gas-phase reaction YCp2(nPr) → YCp2 + nPr
functional: PBE0-D3(BJ)
remark: not checked against measurements
bond dissociation enthalpy at 298 K: 271.4 kJ/mol
reaction entropy at 298 K and 1 bar: 200 J/(mol K)

gas-phase reaction Ca(OtBu)2 → Ca(OtBu) + OtBu
functional: PBE0-D3(BJ)
remark: not checked against measurements
bond dissociation enthalpy at 298 K: 381.8 kJ/mol
reaction entropy at 298 K and 1 bar: 154 J/(mol K)

gas-phase reaction In(allyl)3 → In(allyl)2 + allyl
functional: r2SCAN-D4//PBE0-D3(BJ)
remark: not checked against measurements
bond dissociation enthalpy at 298 K: 147.1 kJ/mol

gas-phase reaction Co(MeCp)(chd) → Co(chd) + MeCp, chd: 1,3-cyclohexadiene
functional: ωB97M(2)//PBE0-D3(BJ)
remark: not checked against measurements; far from the other functionals; a ground state's spin is unsure
bond dissociation enthalpy at 298 K: 626.3 kJ/mol

gas-phase reaction Fe(CO)3 → Fe(CO)2 + CO
functional: CCSD(T)//PBE0-D3(BJ)
remark: a large T1 diagnostic; the program warned about an electronic state
bond dissociation enthalpy at 298 K: 135.3 kJ/mol

the gas-phase reaction Pb(NH2)4 → Pb(NH2)3 + NH2
functional: PBE0-D3(BJ)
remark: not checked against measurements
bond dissociation enthalpy at 298 K: 184.2 kJ/mol
reaction entropy at 298 K and 1 bar: 153 J/(mol K)

gas-phase reaction ZnH(CF3) → Zn(CF3) + H
functional: CCSD(T)//PBE0-D3(BJ)
bond dissociation enthalpy at 298 K: 339.6 kJ/mol

gas-phase reaction Co(CO)2(NO)(PEt3) → Co(CO)(NO)(PEt3) + CO
functional: ωB97M-V//PBE0-D3(BJ)
remark: this method missed its lab check; the functionals disagree widely; spin-contaminated
bond dissociation enthalpy at 298 K: 125.2 kJ/mol
Gibbs energy of reaction at 298 K and 1 bar: 75 kJ/mol
Gibbs energy of reaction at 500 K and 1 bar: 40 kJ/mol
Gibbs energy of reaction at 700 K and 1 bar: 5 kJ/mol

the gas-phase reaction B(nPr)3 → B(nPr)2 + nPr
functional: PBE0-D3(BJ)
remark: not checked against measurements
bond dissociation enthalpy at 298 K: 397.5 kJ/mol
reaction entropy at 298 K and 1 bar: 203 J/(mol K)

the gas-phase reaction ReCl2 → ReCl + Cl
functional: ωB97M(2)//PBE0-D3(BJ)
remark: a ground state's spin is unsure
bond dissociation enthalpy at 298 K: 455.5 kJ/mol

gas-phase reaction W(iBu)F5 → WF5 + iBu
functional: ωB97M(2)//PBE0-D3(BJ)
bond dissociation enthalpy at 298 K: 200.0 kJ/mol

gas-phase reaction BH3(PMe3) → BH3 + PMe3
functional: ωB97M-V//PBE0-D3(BJ)
remark: this method missed its lab check
bond dissociation enthalpy at 298 K: 162.6 kJ/mol
Gibbs energy of reaction at 298 K and 1 bar: 120 kJ/mol
Gibbs energy of reaction at 500 K and 1 bar: 90 kJ/mol
Gibbs energy of reaction at 700 K and 1 bar: 62 kJ/mol

gas-phase reaction CI2 → CI + I
functional: ωB97M(2)//PBE0-D3(BJ)
bond dissociation enthalpy at 298 K: 197.8 kJ/mol

gas-phase reaction BH3(CO) → BH3 + CO
functional: CCSD(T)//PBE0-D3(BJ)
bond dissociation enthalpy at 298 K: 94.1 kJ/mol

gas-phase reaction VEtCl3 → VCl3 + Et
functional: CCSD(T)//PBE0-D3(BJ)
remark: the program warned about an electronic state
bond dissociation enthalpy at 298 K: 197.0 kJ/mol

gas-phase reaction InCl2(acac) → InCl2 + acac, acac: acetylacetonato
functional: CCSD(T)//PBE0-D3(BJ)
remark: not checked against measurements
bond dissociation enthalpy at 298 K: 365.4 kJ/mol

the gas-phase reaction SnCl3Br → SnCl3 + Br
functional: PBE0-D3(BJ)
bond dissociation enthalpy at 298 K: 290.0 kJ/mol
reaction entropy at 298 K and 1 bar: 138 J/(mol K)

gas-phase reaction Li(iPrCp) → Li + iPrCp
functional: r2SCAN-D4//PBE0-D3(BJ)
remark: not checked against measurements
bond dissociation enthalpy at 298 K: 326.1 kJ/mol

gas-phase reaction Hf(NMe2)4 → Hf(NMe2)3 + NMe2
functional: ωB97M-V//PBE0-D3(BJ)
remark: not checked against measurements
bond dissociation enthalpy at 298 K: 394.5 kJ/mol
Gibbs energy of reaction at 298 K and 1 bar: 340 kJ/mol
Gibbs energy of reaction at 500 K and 1 bar: 302 kJ/mol
Gibbs energy of reaction at 700 K and 1 bar: 264 kJ/mol

gas-phase reaction SbI2 → SbI + I
functional: PBE0-D3(BJ)
bond dissociation enthalpy at 298 K: 205.6 kJ/mol
reaction entropy at 298 K and 1 bar: 104 J/(mol K)

gas-phase reaction SiF → Si + F
functional: PBE0-D3(BJ)
bond dissociation enthalpy at 298 K: 575.6 kJ/mol
reaction entropy at 298 K and 1 bar: 101 J/(mol K)

gas-phase reaction Al(NCO)3 → Al(NCO)2 + NCO
functional: CCSD(T)//PBE0-D3(BJ)
remark: not checked against measurements
bond dissociation enthalpy at 298 K: 514.2 kJ/mol

gas-phase reaction BCl2(NSi2H6) → BCl2 + NSi2H6, NSi2H6: disilylamido
functional: ωB97M-V//PBE0-D3(BJ)
remark: not checked against measurements
bond dissociation enthalpy at 298 K: 575.9 kJ/mol
Gibbs energy of reaction at 298 K and 1 bar: 514 kJ/mol
Gibbs energy of reaction at 500 K and 1 bar: 473 kJ/mol
Gibbs energy of reaction at 700 K and 1 bar: 433 kJ/mol

gas-phase reaction SnH2F2 → SnH2F + F
functional: PBE0-D3(BJ)
bond dissociation enthalpy at 298 K: 478.9 kJ/mol
reaction entropy at 298 K and 1 bar: 141 J/(mol K)